{"formula": "In4NP2As", "sg": "Pmm2, orthorhombic", "xc": "DFT-LDA", "density of states within about 0.4 eV of the Fermi level [states/eV per atom]": 0.046}
{"formula": "Sc2Rh4ZnGa", "sg": "P4/mmm, tetragonal", "case": "neutral Zn-on-Rh antisite defect (Zn_Rh), simulation box of 32 atoms", "xc": "rev-vdW-DF2", "density of states within about 0.4 eV of the Fermi level [states/eV per atom]": 0.290}
{"formula": "CsCl-type RuSi", "sg": "Pm-3m", "case": "Sb substituting for Ru, 1 in 16", "xc": "WC", "density of states within about 0.4 eV of the Fermi level [states/eV per atom]": 0.311}
{"formula": "Ni2B", "sg": "I4/mcm", "case": "In substituting for B, 1 in 8", "xc": "DFT (PBEsol)", "density of states within about 0.4 eV of the Fermi level [states/eV per atom]": 0.724}
{"formula": "ZrTi2C3", "sg": "I4/mmm, tetragonal", "case": "Si incorporated on the C sublattice (Si_C) (next to 2 Ti and 4 Zr), 1 in every 15 substituted", "xc": "DFT-LDA", "density of states within about 0.4 eV of the Fermi level [states/eV per atom]": 0.184}
{"formula": "Mg4Pd5Bi4", "sg": "R3m, rhombohedral", "case": "In incorporated on the Mg sublattice (In_Mg) (13-fold site), 25% In doping", "xc": "optB86b-vdW", "density of states within about 0.4 eV of the Fermi level [states/eV per atom]": 0.346}
{"formula": "Ti3NbGe8", "sg": "C222", "case": "neutral Ti vacancy (site 2 of 2), 24-atom cell", "xc": "DFT (r2SCAN)", "density of states within about 0.4 eV of the Fermi level [states/eV per atom]": 0.394}
{"formula": "Sr3Fe2CoO9", "sg": "P-3m1", "case": "K substituting for Sr (site 2 of 2), 1 in 9", "xc": "SOGGA", "density of states within about 0.4 eV of the Fermi level [states/eV per atom]": 0.354, "spin polarisation near the Fermi level [%]": -47.55, "net spin moment of the cell [μB]": 28.8, "largest spin moment on one atom [μB]": 2.750}
{"formula": "Sc2PAs", "sg": "P4/mmm, tetragonal", "case": "Sn incorporated on the As sublattice (Sn_As), 1 in every 8 substituted", "xc": "DFT (PBEsol)", "density of states within about 0.4 eV of the Fermi level [states/eV per atom]": 0.230}
{"formula": "TiRhCo2", "sg": "P4/mmm, tetragonal", "case": "Au incorporated on the Rh sublattice (Au_Rh), 1 in every 8 substituted", "xc": "DFT (r2SCAN)", "density of states within about 0.4 eV of the Fermi level [states/eV per atom]": 1.068}
{"formula": "Hf2Nb2VC5", "sg": "R-3m, rhombohedral", "case": "neutral vacancy on the C sublattice (v_C) (next to 6 Hf), simulation box of 40 atoms", "xc": "HSE12s", "density of states within about 0.4 eV of the Fermi level [states/eV per atom]": 0.284}
{"formula": "ZrTiNbN3", "sg": "C2/c, monoclinic", "xc": "r2SCAN+D3(BJ)+SOC", "density of states within about 0.4 eV of the Fermi level [states/eV per atom]": 0.408}